| crystal | space group | case | theory | remark | result |
|---|---|---|---|---|---|
| titanium tin oxide (Ti4SnO10) | #2 | p-type carriers | r²SCAN + SOC | - | thermoelectric power (TEP) at room temperature with doping of 1e+18 per cubic centimetre 576 μV/K; thermoelectric power (TEP) at room temperature with doping of 1e+19 per cubic centimetre 378 μV/K; thermoelectric power (TEP) at room temperature with doping of 1e+20 per cubic centimetre 188 μV/K; thermoelectric power (TEP) at room temperature with doping of 1e+21 per cubic centimetre 58 μV/K |
| Zn2GeSiAs4 | #121 | electron carriers | r²SCAN + SOC | The undoped crystal's own electrons and holes change the coefficient by 10 μV/K or more up to 10¹⁹ per cm³ at 300 K, up to 10¹⁹ at 600 K and up to 10²⁰ at 900 K, and the second set's often at heavier doping and lower temperature too. Those values hang on the overlap, and on giving electrons and holes the same relaxation time. r2SCAN can close a real gap. HSE06 gives these bands a gap of 0.35 eV | thermoelectric power (TEP) at 900 K with doping of 1e+18 per cubic centimetre -34 μV/K; thermoelectric power (TEP) at 900 K with doping of 1e+19 per cubic centimetre -55 μV/K; thermoelectric power (TEP) at 900 K with doping of 1e+20 per cubic centimetre -117 μV/K |